Formula & Space group & Method & Result \\
\hline
ordered Al$_{0.5}$Ga$_{0.5}$Sb & P$\bar{4}$m2 & PBEsol & average κ$_L$ at room temperature 35.91 W/(m K); in-plane (⊥ c) lattice thermal conductivity at room temperature 36.23 W/(m K); c-axis phonon thermal conductivity κ$_{ph}$ at room temperature 35.28 W/(m K); κ$_l$,avg (300 K, no isotope scattering) 36.70 W/(m K) \\
Sn$_4$SSe$_2$Te & R3m & PET-OMAD-S (machine-learned potential) & K$_0$ 52 GPa \\